compound	system	functional	remark	out-of-plane polar cation-anion offset in cation plane 2 [Å]	out-of-plane polar cation-anion offset in cation plane 3 [Å]	out-of-plane polar cation-anion offset in cation plane 4 [Å]	out-of-plane polar cation-anion offset in cation plane 5 [Å]	out-of-plane polar cation-anion offset in cation plane 6 [Å]	out-of-plane polar cation-anion offset in cation plane 7 [Å]
(001)-oriented polar orthorhombic Hf0.5Zr0.5O2 (space group Pca2_1) between short-circuited (110)-oriented molybdenum electrodes	8 cation planes thick, ordered alloy, bcc Mo strained to fit the film, abrupt single-domain model, polarization counted from cubic fluorite, with Y in place of all the outermost cations and 1/2 O removed for each outermost cation at its top interface, polarized toward the top interface, planes counted from the interface that the polarization points away from	r2SCAN+rVV10	not checked against measurements	0.25	0.26	0.26	0.26	0.26	0.24